HSE06 run on GaYN2 [No. 156] finished: calculated direct band gap = 2.354 eV
PBE0@PBE run on cesium thallium trichloride (CsTlCl3) [No. 225] finished: calculated direct band gap = 3.015 eV
HSE06@PBE run on YGe2NbO8 [No. 82] finished: calculated direct band gap = 5.052 eV
PBE run on AlFe2BiO6 [No. 146], -3% biaxial strain in the (0001) plane finished: calculated direct band gap = 0.635 eV
HSE06@PBE run on 6H-zinc sulfide [No. 186], -4.5% uniaxial strain along [0001] finished: calculated direct band gap = 3.096 eV [experiment: unstrained ZnS (6H, P63mc): band gap = 3.84 eV]
r²SCANh run on TiLa2O5 [No. 62], +2.4% uniaxial strain along [100], other dimensions held finished: calculated direct band gap = 4.850 eV
PBE0 run on RbO4I [No. 216] finished: calculated direct band gap = 4.610 eV
MS2 run on Ge6STe5 [No. 1], +1.5% biaxial strain in the (001) plane finished: calculated direct band gap = 0.623 eV